PBE+D3(BJ) gives a sheet of Bi2InSb3Te9 (Cm) (1 layer) a mean NN distance of 3.002 angstrom, a geometric thickness (center to center of the outermost atoms) of 7.533 angstrom, a length of lattice vector a of 4.278 angstrom and a length of lattice vector b of 22.20 angstrom. DFT (PBEsol) gives the (10-10) face of zirconium nitride (#194) (11.0 Å thin film) a mean NN distance of 2.240 angstrom, a slab thickness between the outermost nuclei of 9.476 angstrom and a shortest interatomic distance d_min of 2.169 angstrom. DFT (PBEsol) predicts that the (001) surface of rock-salt AgCl (Fm-3m) (10.9 Å film) has a mean NN distance of 2.692 angstrom, a slab thickness between the outermost nuclei of 8.349 angstrom and a shortest interatomic distance d_min of 2.666 angstrom. DFT (PBEsol) predicts that the (100) face of GaIn2P3 (#119) (10.1 Å thin film) has a mean NN distance of 2.442 angstrom, a slab thickness between the outermost nuclei of 8.685 angstrom and a shortest interatomic distance d_min of 2.332 angstrom. DFT (PBEsol) gives the (11-20) face of NbTaN2 (#187) (5.9 Å thin film) a mean NN distance of 2.059 angstrom, a slab thickness between the outermost nuclei of 4.363 angstrom and a shortest interatomic distance d_min of 1.995 angstrom. DFT (PBEsol) predicts that the (100) surface of GeSiO4 (Pmn21) (5.6 Å film) has a mean NN distance of 1.716 angstrom, a slab thickness between the outermost nuclei of 5.888 angstrom and a shortest interatomic distance d_min of 1.672 angstrom. DFT (PBEsol) gives a (001) film of Mo (about 11 Å thick, with Ti for the outermost Mo) a mean NN distance of 2.675 angstrom, a geometric thickness (center to center of the outermost atoms) of 9.175 angstrom and a distance from a substituted site to the nearest host atom in the film of 2.649 angstrom. DFT-LDA gives the (010) face of Bi3SbSeTe5 (#8) (8.6 Å thin film) a mean NN distance of 2.817 angstrom, a slab thickness between the outermost nuclei of 6.744 angstrom and a shortest interatomic distance d_min of 2.664 angstrom. DFT (PBEsol) gives the (0001) face of beta-tin nitride (5.2 Å thin film) a mean NN distance of 2.010 angstrom, a slab thickness between the outermost nuclei of 4.795 angstrom and a shortest interatomic distance d_min of 1.939 angstrom. DFT (PBEsol) gives a slab cut parallel to the (111) plane of nickel diarsenide (~10 Å thick, outermost As replaced by Sb) a mean NN distance of 2.503 angstrom, a geometric thickness (center to center of the outermost atoms) of 8.889 angstrom and a distance from a substituted site to the nearest host atom in the film of 2.642 angstrom. DFT (PBEsol) predicts that the (110) surface of AuCu2Sn3 (C2/m) (12.4 Å film) has a mean NN distance of 2.608 angstrom, a slab thickness between the outermost nuclei of 11.41 angstrom and a shortest interatomic distance d_min of 2.518 angstrom. DFT (PBE) gives the (10-10) face of thallium pyrovanadate (#164) (15.8 Å thin film) a mean NN distance of 1.998 angstrom, a slab thickness between the outermost nuclei of 13.84 angstrom and a shortest interatomic distance d_min of 1.640 angstrom. DFT (PBE) gives the (100) face of Hg2Cd3SeTe4 (#119) (7.0 Å thin film) a mean NN distance of 2.776 angstrom, a slab thickness between the outermost nuclei of 5.111 angstrom and a shortest interatomic distance d_min of 2.650 angstrom. DFT-LDA gives the (100) face of Ga3AsSb2 (#119) (4.2 Å thin film) a mean NN distance of 2.491 angstrom, a slab thickness between the outermost nuclei of 3.091 angstrom and a shortest interatomic distance d_min of 2.380 angstrom. DFT (PBEsol) predicts that the (010) surface of In3AlGaP5 (Cm) (4.0 Å film) has a mean NN distance of 2.359 angstrom, a slab thickness between the outermost nuclei of 2.852 angstrom and a shortest interatomic distance d_min of 2.287 angstrom. PBE+D3(BJ) predicts that an isolated sheet of MoWTe4 (#31) (N = 2 layers) has a mean NN distance of 2.734 angstrom, a geometric thickness (center to center of the outermost atoms) of 10.97 angstrom and an average interlayer distance d of 6.823 angstrom. DFT (PBEsol) predicts that the (001) surface of Ni3Sn4 (C2/m) (5.0 Å film) has a mean NN distance of 2.529 angstrom, a slab thickness between the outermost nuclei of 2.965 angstrom and a shortest interatomic distance d_min of 2.510 angstrom. r2SCAN meta-GGA predicts that the (10-11) surface of ThAg2 (P6/mmm) (10.3 Å film) has a mean NN distance of 2.914 angstrom, a slab thickness between the outermost nuclei of 8.402 angstrom and a shortest interatomic distance d_min of 2.784 angstrom. r2SCAN meta-GGA predicts that the (110) surface of TiTaSi4 (F222) (6.2 Å film) has a mean NN distance of 2.437 angstrom, a slab thickness between the outermost nuclei of 5.637 angstrom and a shortest interatomic distance d_min of 2.366 angstrom. r2SCAN+D3(BJ) gives a sheet of In2SbI (P63mc) (2 layers) a mean NN distance of 2.922 angstrom, a geometric thickness (center to center of the outermost atoms) of 14.49 angstrom and an average interlayer distance d of 8.956 angstrom. r2SCAN meta-GGA gives the (010) face of Sc5YN6 (#65) (20.4 Å thin film) a mean NN distance of 2.231 angstrom, a slab thickness between the outermost nuclei of 18.39 angstrom and a shortest interatomic distance d_min of 2.178 angstrom. DFT (PBEsol) gives the (11-20) surface of In2PAs (R3m) (10.6 Å film) a mean NN distance of 2.563 angstrom, a slab thickness between the outermost nuclei of 9.159 angstrom and a shortest interatomic distance d_min of 2.506 angstrom. DFT (PBEsol) predicts that the (110) face of B1 hafnium nitride (4.8 Å thin film) has a mean NN distance of 2.190 angstrom, a slab thickness between the outermost nuclei of 3.049 angstrom and a shortest interatomic distance d_min of 2.180 angstrom. DFT (PBEsol) gives the (11-20) face of Ga2In2As3Sb (#160) (8.5 Å thin film) a mean NN distance of 2.534 angstrom, a slab thickness between the outermost nuclei of 7.165 angstrom and a shortest interatomic distance d_min of 2.428 angstrom.